DFT results

CuGaAl4Se8 (space group P-42m)
functional: r2SCAN
rigidity modulus: 27 GPa
Young's modulus (Y): 67 GPa

KIn2Sb2 (space group C2/m)
functional: r2SCAN+rVV10
rigidity modulus: 12 GPa
Young's modulus (Y): 31 GPa

CdInPSe (space group R3m)
functional: r2SCAN
rigidity modulus: 24 GPa
Young's modulus (Y): 64 GPa

Zr5Sb3O (space group P6_3/mcm)
functional: r2SCAN
rigidity modulus: 56 GPa
Young's modulus (Y): 147 GPa

Na2HgPb (space group Cmcm)
functional: r2SCAN+rVV10
rigidity modulus: 11 GPa
Young's modulus (Y): 29 GPa

16H polytype of CdI2 (space group P63mc)
functional: r2SCAN+rVV10
rigidity modulus: 9 GPa
Young's modulus (Y): 24 GPa
lab value: CdI2 (CdI2 type, P-3m1): shear modulus 8.51 GPa (298 K, Hill average of single-crystal elastic constants, Brillouin scattering)

CrZrO4 (space group I4_1/amd)
functional: r2SCAN+U
rigidity modulus: 120 GPa
Young's modulus (Y): 311 GPa

Lu4AgHg3 (space group I4/mmm)
functional: r2SCAN+rVV10
rigidity modulus: 37 GPa
Young's modulus (Y): 97 GPa

GdBi3Fe4O12 (space group Pm)
functional: r2SCAN
rigidity modulus: 74 GPa
Young's modulus (Y): 195 GPa

Bi2O2S (space group Pnnm)
functional: r2SCAN+rVV10
rigidity modulus: 26 GPa
Young's modulus (Y): 69 GPa

TiAs (space group P63/mmc)
functional: r2SCAN+rVV10
rigidity modulus: 81 GPa
Young's modulus (Y): 202 GPa

CuIn2PS2 (space group I-4m2)
functional: r2SCAN
rigidity modulus: 29 GPa
Young's modulus (Y): 76 GPa

Ba2Mg(BO3)2 (space group R-3m)
functional: r2SCAN+rVV10
rigidity modulus: 31 GPa
Young's modulus (Y): 85 GPa

Cd2Sn2SbP3 (space group C2)
functional: r2SCAN+rVV10
rigidity modulus: 27 GPa
Young's modulus (Y): 72 GPa

Nb2Ge (space group I4/mcm)
functional: r2SCAN
rigidity modulus: 95 GPa
Young's modulus (Y): 244 GPa

Rb4MgCl6 (space group R-3c)
functional: r2SCAN+rVV10
rigidity modulus: 12 GPa
Young's modulus (Y): 30 GPa